First-principles data

optB88-vdW//rev-vdW-DF2 run on the reaction Co(EtCp)* → Co* + (EtCp)* on Si-terminated CoSi2(111) (remark: the same calculation in rev-vdW-DF2 missed its lab check; no saddle was found on the path) finished: energy of the proposed path's top above the adsorbed reactant = 1.39 eV
RPBE//rev-vdW-DF2 run on Al(CH3)3(a) → Al(CH3)2(a) + CH3(a) at the Al-terminated Al3Ti(110) surface (remark: no saddle, as the path falls straight to the products; further bonds break past the saddle; the top lies below the separated reactants or products) finished: energy of the proposed path's top above the adsorbed reactant = -0.06 eV, energy of the proposed path's top relative to the gas-phase reactant = -0.11 eV
rev-vdW-DF2 run on reaction Al(CH3CH(CH2)CH3)(CH2CHCH2)* → Al(CH3CH(CH2)CH3)* + CH2CHCH2* on Al/Ni-terminated NiAl(110) (remark: this method missed its lab check; no saddle was found on the path) finished: energy of the proposed path's top above the adsorbed reactant = 0.28 eV
r²SCAN+rVV10//rev-vdW-DF2 run on decomposition of the HCl adsorbate to Cl and H adatoms on molybdenum (321) (remark: the same calculation in rev-vdW-DF2 missed its lab check; no saddle, as the path falls straight to the products; the top lies below the separated reactants or products) finished: energy of the proposed path's top above the adsorbed reactant = -0.02 eV, energy of the proposed path's top relative to the gas-phase reactant = -0.54 eV
optB88-vdW//rev-vdW-DF2 run on reaction Ru(acac)2(CO)* → Ru(acac)2* + CO* on Ru(10-11), acac: acetylacetonate (remark: the same calculation in rev-vdW-DF2 missed its lab check; an earlier saddle may be higher; no saddle was found on the path) finished: energy of the proposed path's top above the adsorbed reactant = 0.10 eV
RPBE//rev-vdW-DF2 run on reaction Al(CH3CH(CH2)CH3)3* → Al(CH3CH(CH2)CH3)2* + CH3CH(CH2)CH3* on Al-terminated θ-CuAl2(001) precovered with 2.7 CH3CH(CH2)CH3 per nm², 1.83 nm² surface supercell (remark: the layer rearranges into a higher form than its reference, and a lower one may exist; it may split as it lands; the search may have missed a lower arrangement of the layer; no saddle, as the path falls straight to the products; the reactant is unbound in this method, so this means little) finished: energy of the proposed path's top above the adsorbed reactant = 0.30 eV
RPBE//rev-vdW-DF2 run on Ni(CO)_ads → Ni_ads + CO_ads step on the Si-terminated NiSi2(111) surface (remark: no saddle was found on the path) finished: energy of the proposed path's top above the adsorbed reactant = 1.38 eV
RPBE//rev-vdW-DF2 run on the reaction Al(CH3)Cl2* → AlCl2* + CH3* on W(110) (remark: no saddle, as the path falls straight to the products) finished: energy of the proposed path's top above the adsorbed reactant = 0.43 eV, energy of the proposed path's top relative to the gas-phase reactant = -0.91 eV
RPBE//rev-vdW-DF2 run on surface reaction Ir(CH3C(O)CC(CH3)O)_ads → Ir_ads + CH3C(O)CC(CH3)O_ads on Ir(211) (remark: no saddle, and the path may rise further) finished: energy of the proposed path's top above the adsorbed reactant = 0.05 eV
RPBE//rev-vdW-DF2 run on decomposition of adsorbed SiHCl to adsorbed SiCl and adsorbed H on the silicon-terminated (10-11) face of hexagonal MoSi2 (remark: an earlier saddle may be higher; no saddle was found on the path) finished: energy of the proposed path's top above the adsorbed reactant = 0.06 eV
r²SCAN+rVV10//rev-vdW-DF2 run on surface reaction SiH3SiH2_ads → SiH3_ads + SiH2_ads on tetragonal WSi2(112), Si termination (remark: the same calculation in rev-vdW-DF2 missed its lab check; no saddle, as the path falls straight to the products) finished: energy of the proposed path's top above the adsorbed reactant = 0.45 eV
r²SCAN+rVV10//rev-vdW-DF2 run on the reaction RuO4* → RuO3* + O* on Al-terminated RuAl(100) precovered with 2.8 CH3CH(CH2)CH3 per nm², 1.07 nm² cell (remark: the same calculation in rev-vdW-DF2 missed its lab check on clean surfaces' barriers; the surface itself rearranges; the layer rearranges into a higher form than its reference, and a lower one may exist; the barrier may be too high, as the path starts above the reactants' lowest state; no saddle, and the path may rise further) finished: energy of the proposed path's top above the adsorbed reactant = 0.67 eV
rev-vdW-DF2 run on the reaction SiH3OC(CF3)(CHC(CF3)(O))* → SiH2OC(CF3)(CHC(CF3)(O))* + H* on Rh(211) (remark: this method missed its lab check; a much lower path may exist; it probably has a faster way to split; no saddle was found on the path; further bonds break past the saddle) finished: energy of the proposed path's top above the adsorbed reactant = 2.03 eV, energy of the proposed path's top relative to the gas-phase reactant = -0.38 eV
r²SCAN+rVV10//rev-vdW-DF2 run on TiNI_ad → TiN_ad + I_ad on the (100) facet of TiN terminated by both N and Ti (remark: the same calculation in rev-vdW-DF2 missed its lab check; no saddle was found on the path) finished: energy of the proposed path's top above the adsorbed reactant = 1.23 eV
rev-vdW-DF2 run on Al(CH3)3(ads) → Al(CH3)2(ads) + CH3(ads) on Ni(111) (remark: this method missed its lab check; it probably has a faster way to split; no saddle, as the path falls straight to the products; the top lies below the separated reactants or products) finished: energy of the proposed path's top above the adsorbed reactant = -0.07 eV, energy of the proposed path's top relative to the gas-phase reactant = -1.57 eV
RPBE//rev-vdW-DF2 run on the reaction CoF2* → CoF* + F* on Co/Si-terminated CoSi(100) (remark: no saddle, as the path falls straight to the products; the top lies below the separated reactants or products) finished: energy of the proposed path's top above the adsorbed reactant = -0.04 eV
RPBE//rev-vdW-DF2 run on the reaction Al(CH3CH(CH2)CH3)2(EtCp)* → Al(CH3CH(CH2)CH3)2* + (EtCp)* on Al/Ir-terminated IrAl(110) (remark: no saddle was found on the path) finished: energy of the proposed path's top above the adsorbed reactant = 0.10 eV, energy of the proposed path's top relative to the gas-phase reactant = -0.41 eV
optB88-vdW//rev-vdW-DF2 run on the reaction Al(CH3)3I* → Al(CH3)2I* + CH3* on Al/Sc-terminated Al3Sc(111) (remark: the same calculation in rev-vdW-DF2 missed its lab check; an adsorbate has partly split; no saddle, as the path falls straight to the products) finished: energy of the proposed path's top above the adsorbed reactant = 0.47 eV
RPBE//rev-vdW-DF2 run on Ta(HCl)NCl2* → TaNCl2* + HCl* on the N-terminated ε-TaN(10-11) surface (remark: freeing the products takes more than this barrier; no saddle was found on the path; a reactant or product has no intact minimum) finished: energy of the proposed path's top above the adsorbed reactant = 0.01 eV
optB88-vdW//rev-vdW-DF2 run on cleavage of a bond to H in SiHOCH(CH2N(CH3)2)(CH3)* forming SiOCH(CH2N(CH3)2)(CH3)* and H* on δ-Ni2Si(100) with Ni termination (lattice constants b < a < c) (remark: the same calculation in rev-vdW-DF2 missed its lab check; no saddle, as the path falls straight to the products) finished: energy of the proposed path's top above the adsorbed reactant = 0.44 eV